HSE06 hybrid DFT predicts that LiNiIrF6 [P42nm] has a computed energy band gap of 4.28 eV.

r2SCAN+U+rVV10 predicts that FeZrBr7 [Pc] has a computed energy band gap of 1.98 eV.

HSE06 hybrid DFT predicts that Ba3Be2O5 [P21/c] has a computed energy band gap of 5.03 eV.

r2SCAN meta-GGA predicts that AgSeH [Ama2] has a computed energy band gap of 0.72 eV.

HSE06 hybrid DFT predicts that Sc2FeGeSi [C2/m] has a computed energy band gap of 0.00 eV.

r2SCAN meta-GGA predicts that ScAu4Si2 [Cmmm] has a computed energy band gap of 0.00 eV.

HSE06 hybrid DFT gives Rb2Pu2ZrS6 [C2/m] a computed energy band gap of 2.15 eV.

HSE06 hybrid DFT predicts that LaAg2Cl5 [C2/c] has a computed energy band gap of 4.19 eV.

HSE06 hybrid DFT predicts that K4Na2TeO6 [P2_1/c] has a computed energy band gap of 4.14 eV.

HSE06 hybrid DFT predicts that fluorite-type radium fluoride has a computed energy band gap of 7.90 eV.

r2SCAN+U predicts that KTiVF6 [C2/c] has a computed energy band gap of 1.58 eV.

HSE06 hybrid DFT gives Zn3SeS2 [Cc] a computed energy band gap of 2.99 eV.

r2SCAN meta-GGA gives Mg2Ir2PdZn5 [P4/mbm] a computed energy band gap of 0.00 eV.

HSE06 hybrid DFT gives Rb2NiIO6 [C2/m] a computed energy band gap of 2.72 eV.

HSE06 hybrid DFT gives RbAuBrCl2 [C2/m] a computed energy band gap of 1.14 eV.

r2SCAN meta-GGA gives Mg2Sb [P4/nmm] a computed energy band gap of 0.00 eV.